First-principles data

With TASK, we obtain for an O vacancy near the interface of amorphous HfO2 on amorphous In2O3 (3.7 Å into the amorphous In2O3 from interface 1, at a site bonded to 3 In) (remark: one site in one model; a metastable level in HSE06; the glass itself may hold the carrier; the same calculation in HSE06 missed its lab check) an ε(+1/0) − E_VBM, a-In2O3 of 0.80 eV.